Crystal; System; Method; Remark; a_iso(²⁷Al) [MHz]; ²⁷Al dipolar hyperfine coupling b (A∥ = a_iso + 2b) [MHz]
corundum (Al2O3); Tc_Al, charge +1, spin 3/2, about C3 symmetry, nucleus: Al with 6 O at 1.84 to 1.99 Å, 3.56 Å from the atom with the most spin, mean of 3 alike; PBEsol on HSE06 geometries; the isotropic part lacks core polarization; 4.72; 0.77